DFT results

Compound & System & Theory & Remark & C_Q(¹⁷O) [MHz] & η$_Q$ \\
\hline
amorphous InGaZnO4 & O atom (bonded to 2 In and 2 Ga; to 1 In and 2 Ga without the defect; 3.62 Å from the defect) at an O vacancy (charge +2; the missing O was bonded to 2 Ga and 1 Zn; nearest metals Zn at 1.6 Å, Ga at 2.3 Å, Ga at 2.3 Å, Ga at 2.6 Å and Ga at 3.2 Å) & r²SCAN & such values missed their lab check; a learned potential made the glass & 4.69 & 0.51 \\